When Zr4Au4AlGa3 (P-43m) (+1% uniaxial strain along [001]) is calculated with LDA+SOC, the strain-induced change in total energy is 0.719 meV/atom and the applied uniaxial stress (σ > 0 for tension) is 1.164 GPa.
We ran HSE06 on tetragonal Au2NiSn intermetallic (No. 123) and found that its bulk modulus is 137 GPa.
We ran MS2 on orthorhombic niobium boride Nb3B4 (No. 71) (under biaxial strain of +0.8% in the (010) plane) and found that its DOS near EF (about ±0.2 eV) is 0.291 states/eV per atom.
When orthorhombic Bi2S2Se (No. 71) is calculated with MS-B86bl, the average volume per atom is 31 Å^3/atom.